Q: What does PBEsol on r²SCAN geometries give for the (9,3) triple Shockley-type stacking fault on the (0001) plane of silicon carbide (P6₃mc) (polytype 6H (Ramsdell), Zhdanov stacking sequence running towards the Si face)?
A: The electron potential energy discontinuity at the fault, positive if higher on the cation-face side is -0.231 eV.